Calculated properties

La2Ir4Sb3As (space group P-4m2) by r2SCAN → average atomic basin volume of lanthanum from Bader analysis 21.5 Å3, average atomic basin volume of iridium from Bader analysis 22.8 Å3, average atomic basin volume of antimony from Bader analysis 19.8 Å3, average atomic basin volume of arsenic from Bader analysis 17.4 Å3
TaCoP (space group P21/m) by r2SCAN → average atomic basin volume of tantalum from Bader analysis 12.6 Å3, average atomic basin volume of cobalt from Bader analysis 10.5 Å3, average atomic basin volume of phosphorus from Bader analysis 14.4 Å3
caoxite (CaC<sub>2</sub>O<sub>4</sub>·3H<sub>2</sub>O) by r2SCAN+rVV10 → average atomic basin volume of calcium from Bader analysis 11.5 Å3, average atomic basin volume of hydrogen from Bader analysis 1.9 Å3, average atomic basin volume of carbon from Bader analysis 5.3 Å3, average atomic basin volume of oxygen from Bader analysis 16.6 Å3
AgCaScSe<sub>3</sub> (space group #63) by r2SCAN → average atomic basin volume of silver from Bader analysis 19.3 Å3, average atomic basin volume of calcium from Bader analysis 14.5 Å3, average atomic basin volume of scandium from Bader analysis 11.3 Å3, average atomic basin volume of selenium from Bader analysis 30.9 Å3
Ga<sub>2</sub>Pd<sub>8</sub>Te (space group #71) by r2SCAN → average atomic basin volume of palladium from Bader analysis 16.4 Å3, average atomic basin volume of gallium from Bader analysis 11.7 Å3, average atomic basin volume of tellurium from Bader analysis 18.4 Å3
CsLuNiO<sub>3</sub> (space group #63) by r2SCAN+U → average atomic basin volume of cesium from Bader analysis 33.4 Å3, average atomic basin volume of lutetium from Bader analysis 12.1 Å3, average atomic basin volume of nickel from Bader analysis 11.1 Å3, average atomic basin volume of oxygen from Bader analysis 16.1 Å3
BiGe<sub>3</sub>La<sub>2</sub>Rh<sub>4</sub> (space group #115) by r2SCAN → average atomic basin volume of lanthanum from Bader analysis 21.3 Å3, average atomic basin volume of rhodium from Bader analysis 20.4 Å3, average atomic basin volume of germanium from Bader analysis 17.1 Å3, average atomic basin volume of bismuth from Bader analysis 22.1 Å3
B<sub>2</sub>Fe<sub>5</sub>GaTa<sub>2</sub> (space group #127) by r2SCAN → average atomic basin volume of tantalum from Bader analysis 12.8 Å3, average atomic basin volume of iron from Bader analysis 11.1 Å3, average atomic basin volume of gallium from Bader analysis 12.8 Å3, average atomic basin volume of boron from Bader analysis 8.3 Å3
Ca<sub>2</sub>O<sub>4</sub>Ti (space group #70) by r2SCAN → average atomic basin volume of calcium from Bader analysis 12.6 Å3, average atomic basin volume of titanium from Bader analysis 8.3 Å3, average atomic basin volume of oxygen from Bader analysis 16.7 Å3
arsenic (space group #64) by r2SCAN+rVV10 → average atomic basin volume of arsenic from Bader analysis 23.5 Å3
Fe<sub>2</sub>Ge<sub>3</sub>Mn<sub>3</sub> (space group #193) by r2SCAN → average atomic basin volume of manganese from Bader analysis 12.6 Å3, average atomic basin volume of iron from Bader analysis 11.2 Å3, average atomic basin volume of germanium from Bader analysis 16.4 Å3
NSSc<sub>4</sub> (space group #12) by r2SCAN → average atomic basin volume of scandium from Bader analysis 17.4 Å3, average atomic basin volume of nitrogen from Bader analysis 15.8 Å3, average atomic basin volume of sulfur from Bader analysis 25.2 Å3